1. Ga1 Mn1 Nb1 Ru1 in No. 216: OFR2 density of states within about 0.4 eV of the Fermi energy 0.766 states/eV per atom, near-EF spin polarization -76.93 %, highest spin moment of any atom 1.059 μB
2. Bi2 Ge3 S6 in No. 160, neutral native bismuth interstitial (Bi(i)), cell size N_atoms = 33: rVV10 density of states within about 0.4 eV of the Fermi energy 0.190 states/eV per atom
3. LaNiGe in P4/nmm, neutral La interstitial, 24-atom cell: PBEsol density of states within about 0.4 eV of the Fermi energy 0.756 states/eV per atom
4. Mo1 Ru1 Ta1 Ti1 in No. 216, neutral ruthenium-on-titanium antisite (Ru(Ti)), cell size N_atoms = 32: PBEsol+SOC density of states within about 0.4 eV of the Fermi energy 0.603 states/eV per atom